First-principles data

Q: What does r2SCAN give for Pt₂Ag₃ (Pm, no. 6)?
A: The plasma frequency is 5.01 eV, the Fermi velocity vF (rms) is 5.96 ×10⁵ m/s, the electrical resistivity times electron MFP is 13.1 ×10⁻¹⁶ Ω m², the min. plasma freq. is 4.09 eV, the ħω_p (max) is 6.31 eV and the resistivity–mean free path product along the best axis is 8.19 ×10⁻¹⁶ Ω m².

Q: What does r2SCAN give for La₅NiGa₂ (Pbam, no. 55)?
A: The plasma frequency is 1.87 eV, the Fermi velocity vF (rms) is 1.98 ×10⁵ m/s, the electrical resistivity times electron MFP is 30.2 ×10⁻¹⁶ Ω m², the min. plasma freq. is 1.55 eV, the ħω_p (max) is 2.09 eV and the resistivity–mean free path product along the best axis is 24.7 ×10⁻¹⁶ Ω m².

Task: estimate the r2SCAN result for Sc₄Zr₂Ge₃C₃ (C2/c, no. 15).
Answer: plasma frequency 1.99 eV, Fermi velocity vF (rms) 2.63 ×10⁵ m/s, electrical resistivity times electron MFP 37.3 ×10⁻¹⁶ Ω m², min. plasma freq. 1.32 eV, ħω_p (max) 2.27 eV and resistivity–mean free path product along the best axis 28.6 ×10⁻¹⁶ Ω m²

Task: estimate the r2SCAN result for Ba₆Ag₂AuO (P2₁/c, no. 14).
Answer: plasma frequency 1.71 eV, Fermi velocity vF (rms) 2.63 ×10⁵ m/s, electrical resistivity times electron MFP 47.1 ×10⁻¹⁶ Ω m², min. plasma freq. 1.46 eV, ħω_p (max) 1.89 eV and resistivity–mean free path product along the best axis 39.4 ×10⁻¹⁶ Ω m²

Task: estimate the r²SCAN+rVV10 result for La₃P (Pnma, no. 62).
Answer: plasma frequency 1.78 eV, Fermi velocity vF (rms) 2.21 ×10⁵ m/s, electrical resistivity times electron MFP 37.5 ×10⁻¹⁶ Ω m², min. plasma freq. 1.76 eV, ħω_p (max) 1.81 eV and resistivity–mean free path product along the best axis 34.7 ×10⁻¹⁶ Ω m²

Task: estimate the r2SCAN result for Pt₄GaSi (P4/mmm, no. 123).
Answer: plasma frequency 6.17 eV, Fermi velocity vF (rms) 12.9 ×10⁵ m/s, electrical resistivity times electron MFP 17.2 ×10⁻¹⁶ Ω m², min. plasma freq. 6.16 eV, ħω_p (max) 6.20 eV and resistivity–mean free path product along the best axis 17.0 ×10⁻¹⁶ Ω m²

Task: estimate the r2SCAN result for Zr8Pd3Zn (P4/mmm).
Answer: plasma frequency 3.63 eV, Fermi velocity vF (rms) 4.19 ×10⁵ m/s, electrical resistivity times electron MFP 16.5 ×10⁻¹⁶ Ω m², min. plasma freq. 2.78 eV, ħω_p (max) 3.99 eV and resistivity–mean free path product along the best axis 13.8 ×10⁻¹⁶ Ω m²

Q: What does r2SCAN give for Nb5Ga2Sb (I4/mcm)?
A: The plasma frequency is 2.46 eV, the Fermi velocity vF (rms) is 4.26 ×10⁵ m/s, the electrical resistivity times electron MFP is 36.5 ×10⁻¹⁶ Ω m², the min. plasma freq. is 2.32 eV, the ħω_p (max) is 2.52 eV and the resistivity–mean free path product along the best axis is 35.0 ×10⁻¹⁶ Ω m².

Q: What does r2SCAN give for CoNiP₂ (Pmc2₁, no. 26)?
A: The plasma frequency is 3.51 eV, the Fermi velocity vF (rms) is 3.41 ×10⁵ m/s, the electrical resistivity times electron MFP is 15.0 ×10⁻¹⁶ Ω m², the min. plasma freq. is 3.31 eV, the ħω_p (max) is 3.62 eV and the resistivity–mean free path product along the best axis is 13.9 ×10⁻¹⁶ Ω m².

Task: estimate the r2SCAN result for BaPd4Ga6 (P-6m2).
Answer: plasma frequency 4.99 eV, Fermi velocity vF (rms) 7.53 ×10⁵ m/s, electrical resistivity times electron MFP 15.5 ×10⁻¹⁶ Ω m², min. plasma freq. 3.98 eV, ħω_p (max) 6.55 eV and resistivity–mean free path product along the best axis 9.69 ×10⁻¹⁶ Ω m²

Task: estimate the r2SCAN result for Ca₅Mg₂Ni₂ (Cmce, no. 64).
Answer: plasma frequency 2.79 eV, Fermi velocity vF (rms) 3.89 ×10⁵ m/s, electrical resistivity times electron MFP 26.3 ×10⁻¹⁶ Ω m², min. plasma freq. 2.32 eV, ħω_p (max) 3.01 eV and resistivity–mean free path product along the best axis 23.0 ×10⁻¹⁶ Ω m²

Task: estimate the r2SCAN result for Ca4In2Sn5 (P2/m).
Answer: plasma frequency 4.55 eV, Fermi velocity vF (rms) 7.41 ×10⁵ m/s, electrical resistivity times electron MFP 19.4 ×10⁻¹⁶ Ω m², min. plasma freq. 2.72 eV, ħω_p (max) 6.34 eV and resistivity–mean free path product along the best axis 11.9 ×10⁻¹⁶ Ω m²